DFT results

With transition-state theory on optB88-vdW//r2SCAN+rVV10, we obtain for tricarbonyl(trimethylenemethane)ruthenium adsorbed on a full inhibitor layer of aniline (bound by aniline → aniline*; 3.3 per nm²) on amorphous HfO2 with 6.7 F per nm² (1.19 nm² cell) (remark: not checked against measurements; one patch of a glass that a learned potential made; the slab has a lower form; with estimated vibrations) an Arrhenius E_des for intact molecular desorption at 250 °C of 0.66 eV, a log10 k_des (k_des in s⁻¹) for desorption of the intact molecule at 150 °C of 9.7, a log10 k_des (k_des in s⁻¹) for desorption of the intact molecule at 250 °C of 11.2 and a log10 k_des (k_des in s⁻¹) for desorption of the intact molecule at 350 °C of 12.2.